Computed values

ordered K₀.₅Na₀.₅NbO₃ in Pm, monoclinic, ε_biax = -1.5% in the (001) plane
functional: DFT-r2SCAN
remark: doubtful: two programs disagree under PBEsol
largest Na–ligand distance in the first coordination shell: 3.202 angstrom

ordered In₀.₂₅Al₀.₇₅P₀.₅Sb₀.₅ in P4̄m2, tetragonal
functional: DFT-PBEsol
single-crystal elastic constant C13: 48.45 GPa
single-crystal elastic constant C33: 91.91 GPa
single-crystal elastic constant C44: 41.56 GPa
ν_H: 0.280
Vickers hardness H_V from an empirical formula: 4.947 GPa
aggregate compressional wave velocity V_P: 5.154 km/s